DFT results

| crystal | space group | case | method | PBEsol energy relative to the mixture of competing phases [meV/atom] |
|---|---|---|---|---|
| Pb2Th3O8 | I4/mmm | compare: mixture | PBEsol against the same mixture | 21 |
| demicheleite-(Cl) (BiSCl) | - | compare: mixture | PBEsol against the same mixture | -32 |
| NaLuS2 | R-3m | compare: mixture | PBEsol against the same mixture | -163 |
| Li3PO2F4 | Ama2 | compare: mixture | PBEsol against the same mixture | 53 |
| Au6SeS3 | P1 | compare: mixture | PBEsol against the same mixture | 36 |
| Ba2InO2N | Cmc21 | compare: mixture | PBEsol against the same mixture | 80 |
| SrCu2GeSe4 | Ama2 | compare: mixture | PBEsol against the same mixture | 5 |
| HfCo3B2 | P6/mmm | compare: mixture | PBEsol against the same mixture | -108 |
| Mo2GaC MAX phase | P63/mmc | compare: mixture | PBEsol against the same mixture | 17 |
| Th5Si3N | P63/mcm | compare: mixture | PBEsol against the same mixture | 46 |
| Cs3Zr2Cl9 | R-3c | compare: mixture | PBEsol against the same mixture | 14 |
| KO3 | I4/mcm | compare: mixture | PBEsol against the same mixture | -7 |
| CaEr6Ir2Po2 | Imm2 | compare: mixture | PBEsol against the same mixture relaxed again | 60 |
| ordered CuTe0.5S1.5 | Cm | compare: mixture | PBEsol against the same mixture | 55 |
| SiPN3 | Cc | compare: mixture | PBEsol against the same mixture | 11 |
| LiLu5Ti2O12 | P21/c | compare: mixture | PBEsol against the same mixture | 40 |
| Hf2S | P63/mmc | compare: mixture | PBEsol against the same mixture | -7 |
| Cs2Rb2Al5F19 | P4/mmm | compare: mixture | PBEsol against the same mixture | 41 |
| LiBaF3 | Pm-3m | compare: mixture | PBEsol against the same mixture | 1 |
| Cs2RbCaF5 | Pmm2 | compare: mixture | PBEsol against the same mixture | 18 |
| Pt2C2O2Cl3 | Cm | compare: mixture | PBEsol against the same mixture | 107 |